Computed values

α-quartz silicon dioxide (space group P3_221), pair made of sulfur at the oxygen position and carbon at the oxygen position (S_O–C_O), charge +1, spin 1/2, about C1 symmetry, nucleus: Si with 3 O at 1.60 to 1.64 Å and 1 C at 1.86 Å, 1.86 Å from the atom with the most spin by DD-PBE0 on HSE06 geometries (remark: the isotropic part lacks core polarization) -> ²⁹Si isotropic hf coupling (Axx + Ayy + Azz)/3 38.7 MHz, ²⁹Si anisotropic hyperfine parameter b (with A∥ = a + 2b) -2.31 MHz
AlMo3 (space group Pm-3n), vacancy-mediated platinum diffusion, substitutional on the Mo site, paired with V_Mo by PBEsol on r²SCAN geometries (remark: the same calculation in r2SCAN missed its lab check; an upper bound) -> Q at fixed vacancy concentration 2.45 eV
wurtzite GaN with Zn on 16.7% of the cation sites and Si on 16.7% of the cation sites, (0001) film at 0% biaxial strain, one quasi-random Ga32Zn8Si8N48 cell, uniform polarization reversal through the layered hexagonal structure by DFT (PBEsol) (remark: the same calculation in r2SCAN+rVV10 missed its lab check; real films switch at far lower fields) -> theoretical intrinsic coercivity from the steepest slope of the polarization-reversal path, forward 44.2 MV/cm, ideal coercive field from the steepest point of the switching energy profile, backward 44.6 MV/cm
monoclinic zirconium oxide (space group P2_1/c), pair made of titanium at the zirconium position and germanium at the zirconium position (Ti_Zr–Ge_Zr), charge state 0 by r2SCAN meta-GGA (remark: such values missed their lab check) -> O 1s initial-state CLS (binding-energy scale, perfect-crystal reference) of one atom at a distance of 3.1 Å from the defect centre 0.24 eV, O 1s initial-state CLS (binding-energy scale, perfect-crystal reference) of one atom at a distance of 3.4 Å from the defect centre -0.70 eV, O 1s BE shift vs. the defect-free crystal in the initial-state approximation (single atom 3.8 Å from the defect centre, 3rd highest in value of 3 environments at this distance) 0.09 eV, initial-state ΔEB(O 1s) w.r.t. perfect crystal (one atom at r = 3.8 Å from defect center, 2nd highest value of 3 site types at this r) 0.21 eV, initial-state O 1s BE shift vs. pristine bulk (one atom at 3.8 Å from the defect center, highest-valued of 3 distinct environments there) 0.53 eV, O 1s initial-state CLS (binding-energy scale, perfect-crystal reference) of one atom at a distance of 4.1 Å from the defect centre -0.08 eV
third transition state of the Zr-O cleavage reaction in the aqueous etching of ZrO2 by H3PO4 (modeled with the Zr(OH)3-OZr(OH)3 cluster), 3 further explicit waters, etchant at 1 mol/L, a path on which the metal first binds the new group; at this point: Zr-O breaks by ωB97M-V/SMD//B3LYP-D4 -> WBI of the Zr–O bond to the leaving group 0.09, IAO net charge q(Zr) of the central atom 1.76 e, IAO atomic charge on the departing O atom -0.82 e
carbon (C) (space group Fd-3m), pair made of tin on a lattice site and magnesium on a lattice site (Sn_C–Mg_C), charge -1, spin 1/2, about C1 symmetry, nucleus: C with 4 C at 1.51 to 1.55 Å, 2.26 Å from the atom with the most spin by r²SCAN on HSE06 geometries -> spin density integrated over the atom's Voronoi cell 0.021 electrons
reaction AlH2(Cp)* → AlH(Cp)* + H* on Al-terminated D023-ZrAl3(110) by rev-vdW-DF2 (remark: this method missed its lab check) -> forward barrier Ea,fwd, referenced to the adsorbed reactant 0.38 eV, transition-state energy relative to the gas-phase reactant -2.09 eV
amorphous oxide of In and Zn in the atomic ratio 5:1, O atom (bonded to 3 In and 1 Zn; 2.70 Å from the defect) at an O vacancy holding one H (charge -1; as H on metal; the missing O was bonded to 4 In; nearest metals In at 2.0 Å, In at 2.2 Å, In at 2.3 Å, In at 2.4 Å and Zn at 3.3 Å) by HSE06 on r²SCAN geometries (remark: such values missed their lab check; a learned potential made the glass; it may ionize in a larger cell; metals trap two of the electrons, and in HSE06 such forms are almost never as stable as charge +1; the sign means little, as η is near 1) -> C_Q (e²qQ/h) of ¹⁷O 2.15 MHz
amorphous In-Ga-Zn-O (In:Ga:Zn = 2:1:1), Ga atom (neighbours O at 1.80, 1.90 and 1.98 Å; nearest metal In at 2.99 Å; 1.69 Å from the defect) with the most spin in its sphere at an O vacancy with one H 3.4 Å away (charge 0; as H on metal; the missing O was bonded to 3 In and 1 Zn; the metals nearest to the vacant site are Ga at 1.7 Å, In at 1.8 Å, In at 2.3 Å, Zn at 2.9 Å and In at 3.6 Å) by HSE06 on r²SCAN geometries (remark: a learned potential made the glass; this form is never the stable one in HSE06) -> integrated s spin density within the atom's PAW sphere 0.124 electrons, atomic p spin population (PAW sphere) 0.107 electrons, local d spin magnetization in the PAW sphere 0.005 electrons
ferroelectric orthorhombic hafnium dioxide, pair made of carbon at the oxygen position and carbon at the oxygen position (C_O–C_O), charge +1, at a 4-fold site of O, C1 symmetry, local vibrational mode: the only one, mainly a stretch of C-C by r2SCAN meta-GGA -> mode kinetic energy fraction on one of the two defect C atoms 0.50, fraction of the mode's kinetic energy on the other of the two defect C atoms 0.50
freestanding monolayer h-BN, one impact of a neutral 5 eV H atom, normally incident, impact parameters 0.71 Å (B, at the top) and 0.73 Å (N, at the top), 0 K, depth zero at the highest host atom, positive inward, negative outward by r²SCAN molecular dynamics (remark: one trajectory, not a mean) -> E_kin,slab(t = 0.3 fs) 0.00 eV, E_kin,slab(t = 2.3 fs) 0.00 eV, E_kin,slab(t = 4.4 fs) 0.00 eV, E_kin,slab(t = 6.7 fs) 0.06 eV, E_kin,slab(t = 8.5 fs) 0.37 eV, E_kin,slab(t = 11.5 fs) 0.95 eV
zinc(II) oxide (ZnO), pair made of sulfur at the oxygen position and nitrogen at the oxygen position (S_O–N_O), minimum-energy configuration at every charge state by DD-r²SCAN (remark: its two charges lie on unlike sites or axes; not checked against measurements) -> ε(0/+) − Ev 1.15 eV, ∂(ε(+1/0) − E_VBM)/∂P -10 meV/GPa, pressure dependence of the (+1/0) level depth below EC, d(EC − ET)/dP 25 meV/GPa